RhVO4 (I41md), gap: HSE06, wavelength: 450, period: 123, width: 37, height: 185 by r2SCAN+U with the gap of HSE06, with independent particles => film's refractive index n at 450 nm 3.07, film's extinction coefficient k at 450 nm 2.15